Formula	Symmetry	Case	Theory	Remark	Result
Ca2Nb4Ir3Pt	Amm2, no. 38	-	BEEF-vdW	-	average DOS within approximately ±0.4 eV of the Fermi level 0.633 states/eV per atom
disilver trioxide (Ag2O3)	Fdd2, no. 43	vanadium-on-Ag substitution, substituted fraction x = 1/12	r2SCAN	-	calculated largest gap near EF 0.465 eV; calculated highest occupied to lowest unoccupied eigenvalue gap 0.000 eV
LaHf2Pd9	P4/mmm, no. 123	neutral La_Pd (site 3 of 4), 24-atom supercell, referenced to the pure elements	HSE06	doubtful: it includes the strain energy of another functional's geometry	E_f 5.1 eV
SnGe5Si8	Imm2	C substituting for Ge (site 3 of 5), 1 in 10	TM	doubtful: it includes the strain energy of another functional's geometry	substitutional energy 1.6 eV